Calculated properties

At the GFN1-xTB (tight binding) level, W$_{6}$Mo intermetallic (Fmmm, No. 69) shows a G$_{Hill}$ of 124.3 GPa, a VRH Young's modulus of 318.8 GPa, a VRH Poisson's ratio of 0.282, a longitudinal wave speed c$_{L}$ in a polycrystal of 4.988 km/s, a transverse sound velocity v$_{t}$ of the polycrystalline aggregate of 2.749 km/s and a Debye temperature from elastic wave velocities of 352.8 K.